Computed values

r2SCAN+D3(BJ) gives triclinic C18H10Cl2 [P-1] (at a pressure of 2 GPa) (remark: doubtful: two programs disagree under rVV10) a hole eff. mass (directional harmonic avg.) of 2.388 m₀.
r2SCAN+D3(BJ)-ATM gives triclinic C4H6N2O4 [P-1] (at a pressure of 3 GPa) (remark: doubtful) a hole eff. mass (directional harmonic avg.) of 3.008 m₀.
r2SCAN+D3(BJ) gives H5NCl2 [Imm2] (+3.6% shear strain between [010] and [001]) (remark: doubtful) a hole eff. mass (directional harmonic avg.) of 1.723 m₀.
When SiC (α, P63mc) is measured, the hole mass is 1 m_e (weighted average). r2SCAN predicts that SiC [P3m1] has a hole eff. mass (directional harmonic avg.) of 0.547 m₀.
SG4 gives tetragonal Pb4MgSSe4 [I4/m] (biaxial ε∥ = +0.5%, (001) plane) a hole eff. mass (directional harmonic avg.) of 0.182 m₀, an E_strain of 0.574 meV per atom and a mean in-plane stress (negative in compression) of 0.729 GPa.
rMS-RPBEl predicts that rhombohedral CaSrNaKI6 [R3] has a hole eff. mass (directional harmonic avg.) of 1.023 m₀.
rVV10 gives monoclinic C7H4F2Se [P2_1/m] (at a pressure of 1 GPa) (remark: doubtful: the cell isn't fully relaxed) a hole eff. mass (directional harmonic avg.) of 2.411 m₀.
HSE06+D3 gives triclinic CH3F2NOS [P-1] (at a pressure of 0.5 GPa) (remark: doubtful) a hole eff. mass (directional harmonic avg.) of 5.842 m₀.